Calculated properties

Calculations on Nb2TaMo5W (Cm) with PET-OMat-S (machine-learned potential) yield a transverse speed of sound in a polycrystal of 2.725 km/s and an elastic Debye temperature of 357.2 K.

Calculations on silicon-site gallium (site 4 of 8) in Si8CGe7 (Pm) (dopant: Ga, 6.25%) with DFT-r2SCAN yield a lattice constant a of 6.635 Å, a lattice constant b of 3.814 Å, a lattice constant c of 12.73 Å, a mean distance from the doped site to its 4 nearest neighbours of 2.419 Å and a change in volume per atom of 0.355 %.

Calculations on Ti6Ag3Au5 (Amm2) with MACE-MPA-0 (machine-learned potential) yield a shear modulus (Hill average) of 45.34 GPa, a Young's modulus (Hill average) of 122.5 GPa, a highest zone-centre vibration of the computed cell of 251.6 cm⁻¹, an energy of mixing from Ti3Au4 and Ti3Ag4 in the I4/mmm structure of -10.72 meV/atom, a Poisson's ratio (Hill average) of 0.350 and a longitudinal speed of sound in a polycrystal of 4.224 km/s.

With SevenNet-l3i5 (machine-learned potential), we obtain for selenium-site iodine (site 1 of 3) in Pt5S5Se3Te2 (P3m1) (1/9 substitution) (remark: doubtful: it includes the strain energy of another functional's geometry) a substitution energy of 0.28 eV.

Calculations on Ba2In2O5 (C2/m) with DFT-r2SCAN (remark: doubtful) yield a hole mass (harmonic mean over directions) of 1.520 m_e.

With DFT-HSE06, we obtain for a neutral phosphorus vacancy (site 3 of 4) in In5AlP6 (Pmm2) (24-site supercell, all Δμ = 0 relative to the elemental phases) (remark: doubtful: it includes the strain energy of another functional's geometry) a formation energy of 2.91 eV.

Calculations on a neutral iodine vacancy in TiClI2 (Cmcm) (32-atom host supercell) with r2SCAN+D3(BJ) yield a largest spin moment on one atom of 1.059 μB.

Calculations on a neutral tungsten vacancy in WMnFe4 (F-43m) (24-site supercell, all Δμ = 0 relative to the elemental phases) with DFT-PBEsol yield a formation energy of 4.17 eV.

With PBEsol+D3(BJ), we obtain for Cd4HgO5 (001) (I4/m) (4.7 Å thin film) (remark: doubtful: it includes the strain energy of another functional's geometry) a surface energy of 1.18 J/m2.

With DFT-r2SCAN, we obtain for CsKNaP (10-10) (P-3m1) (9.0 Å thin film) an ionization potential of 1.84 eV.

With DFT-r2SCAN, we obtain for Mg2Zn3Se2Te3 (11-20) (R3m) (6.4 Å thin film) an ionization potential of 5.65 eV.

With HISS, we obtain for Tl2ZrCl4Br2 (C2/m) an electron effective mass of 1.75 m_e.

Calculations on In substituting for Sn in Ba2CaSnSe4 (P2/m) (1 in 4) with DFT-PBEsol yield a substitution energy of 0.53 eV.

With DFT-r2SCAN, we obtain for Ga3Bi (10-10) (P63/mmc) (17.1 Å thin film) (remark: doubtful: it includes the strain energy of another functional's geometry) a surface energy of 0.28 J/m2.

With DFT-HSE06, we obtain for WNiSi (Pnma) (remark: doubtful: it includes the strain energy of another functional's geometry) a formation energy of -0.36 eV/atom.

With PET-OMat-S (machine-learned potential), we obtain for Sc8P2As2Bi3Sb (C2/m) a bulk modulus of 72 GPa.

With DFT-r2SCAN, we obtain for PbOsO3 (I41/amd) a density of states within about 0.4 eV of the Fermi level of 0.549 states/eV per atom.

With r2SCAN+D3(BJ), we obtain for mercury-site niobium in cinnabar-type HgSe (1/12 substitution) (remark: doubtful: it includes the strain energy of another functional's geometry) a substitution energy of 0.66 eV.

With BEEF-vdW, we obtain for zirconium-site rhodium in rock-salt ZrN (Fm-3m) (1/16 substitution) (remark: doubtful: it includes the strain energy of another functional's geometry) a substitution energy of 4.29 eV.

Calculations on CuHg2InSe4 (010) (Cm) (10.5 Å thin film) with PBEsol+D3 yield a calculated band gap of 0.49 eV.

Calculations on the (001) surface of ZrTiN2 (I41/amd) (10.9 Å film) with DFT-r2SCAN yield a mean distance to the nearest neighbour of 2.148 Å, a distance between the film's outermost nuclei of 8.962 Å and a shortest distance between two atoms of 2.007 Å.

With MS1, we obtain for GeSiCSn (Pmm2) (remark: doubtful: it includes the strain energy of another functional's geometry) a formation energy of 0.53 eV/atom.

With optPBE-vdW, we obtain for oxygen-site nitrogen (site 1 of 3) in SrCaAl4O8 (Imm2) (1/24 substitution) a calculated widest gap near the Fermi level of 2.870 eV and a calculated gap between filled and empty levels of 1.077 eV.

With r2SCAN+D3(BJ), we obtain for VW2TaS8 (P3m1) a density of states within about 0.4 eV of the Fermi level of 0.222 states/eV per atom, a spin polarisation near the Fermi level of -24.24 % and a largest spin moment on one atom of 0.980 μB.

Calculations on a neutral native carbon interstitial in TaNb3C2N2 (P-6m2) (32-atom host supercell) with DFT-HSE06 yield a density of states within about 0.4 eV of the Fermi level of 0.232 states/eV per atom.

Calculations on MgLaPt (P4/nmm) with DFT-r2SCAN yield a formation energy of -0.93 eV/atom.

With DFT-PBEsol, we obtain for TiAl3-type Pd3In a density of states within about 0.4 eV of the Fermi level of 0.579 states/eV per atom.

Calculations on TaWSe4 (Pmma) with HISS yield a density of states within about 0.4 eV of the Fermi level of 0.305 states/eV per atom.

Calculations on Ni2In3Au5Ag2 (Imm2) with optPBE-vdW (remark: doubtful: it includes the strain energy of another functional's geometry) yield an energy of mixing from NiAu4Ag and NiIn4Ag in the P4/mmm structure of -76.69 meV/atom.

Calculations on Ba2CaTaO6 (C2/m) with DFT-PBEsol yield a formation energy of -2.91 eV/atom.

With MACE-MPA-0 (machine-learned potential), we obtain for ZnCdHgO3 (C2/m) a volume of 14.2 Å³/atom.

Calculations on IrPtGe2 (001) (P21/m) (6.2 Å thin film) with PET-OMat-S (machine-learned potential) yield a surface energy of 1.05 J/m2.